At the BEEF-vdW level, an arsenic-for-germanium substitution (next to 1 C) in ordered Ge2.5Si4.5C (Pmm2) (1 in 20) (remark: doubtful: it includes the strain energy of another functional's geometry) shows an energy of substitution of 0.64 eV. At the r2SCAN level, Mg2Co3Ga (P6_3/mmc) (remark: doubtful: it includes the strain energy of another functional's geometry) shows a formation energy per atom of -0.15 eV atom⁻¹.